DFT results

| Crystal | Symmetry | System | Functional | Remark | Surface energy γ [J/m²] |
|---|---|---|---|---|---|
| VPd<sub>2</sub>Zn (110) surface | P4/mmm, no. 123 | d<sub>slab</sub> = 5.8 Å | HSE03 | doubtful: it includes the strain energy of another functional's geometry | 1.68 |
| Bi5Sb7 | Cm | (010) surface, 6.6 Å film | GGA-PBEsol | - | 0.49 |
| GaAl<sub>2</sub>Sb<sub>3</sub> (010) surface | Cc, no. 9 | d<sub>slab</sub> = 19.5 Å | DFT-LDA | doubtful: it includes the strain energy of another functional's geometry | 0.68 |
| Pb<sub>3</sub>Zn<sub>2</sub>S<sub>5</sub> (010) surface | C2/m, no. 12 | d<sub>slab</sub> = 4.1 Å | HSEsol+SOC | doubtful: it includes the strain energy of another functional's geometry | 0.21 |
| Sc<sub>6</sub>Zn<sub>5</sub>Si (010) surface | Cmmm, no. 65 | d<sub>slab</sub> = 21.0 Å | r²SCAN | - | 1.48 |
| KPrTe<sub>2</sub> (11-20) surface | R-3m, no. 166 | d<sub>slab</sub> = 4.6 Å | PBEsol+U | doubtful: it includes the strain energy of another functional's geometry | 0.10 |
| In<sub>2</sub>GaAsSb<sub>2</sub> (100) surface | I-4m2, no. 119 | d<sub>slab</sub> = 6.6 Å | r2SCAN+D3(BJ) | doubtful: it includes the strain energy of another functional's geometry | 0.65 |
| Fe5Ni | C2/m | (010) surface, 14.6 Å film | EAM (force field) | not the ground state | 1.71 |